First-principles data

* GaAlP2 [P-4m2]: revPBE (remark: doubtful) effective mass of electrons 0.47 m0
* SnF2Br2 [Cmmm]: optB86b-vdW theoretical electronic band gap 1.3 eV
* indium(III) sulfide [R$\bar{3}$m], with the lattice vectors of Sb$_{2}$S$_{3}$: LDA elastic stiffness constant C$_{33}$ 11.50 GPa, elastic stiffness constant C$_{44}$ 11.24 GPa, Poisson's ratio (Voigt–Reuss–Hill average) 0.191
* rutile stannic oxide [P4$_{2}$/mnm]: r²SCAN+D3(BJ) (remark: doubtful: it includes the strain energy of another functional's geometry) energy difference ΔE with respect to the P6222 phase -579.0 meV atom⁻¹
* Mo$_{2}$S$_{3}$Te [P3m1], -4.5% (0001) biaxial strain: vdW-DF2 orientationally averaged effective hole mass (harmonic average) 0.882 m0
* platinum silicide [Fm$\bar{3}$m]: SevenNet-l3i5 (machine-learned potential) Voigt–Reuss–Hill shear modulus 18.15 GPa, E$_{Hill}$ 52.67 GPa, energy difference ΔE with respect to the Pnma phase 282.8 meV atom⁻¹
* TaNbS5 [Pmn21]: PBE density ρ 3.206 g/cc, ⟨d$_{NN}$⟩ 2.267 Å, lattice constant a 4.599 Å, unit-cell parameter b 6.734 Å, c lattice constant 14.52 Å, first-shell ⟨d⟩ at the S site 2.518 Å
* Hf$_{2}$MoTi [Fm$\bar{3}$m]: PBE density ρ 10.85 g/cc, ⟨d$_{NN}$⟩ 2.920 Å, lattice constant a 6.742 Å, mean distance between the hafnium site and the 8 closest atoms 2.920 Å